{"compound": "Cu₃AsS₄", "space_group": "I4̄2m", "system": "substitutional Ni on the As site, 1 out of 5", "method": "DFT (PBEsol)", "substitutional energy [eV]": -0.33}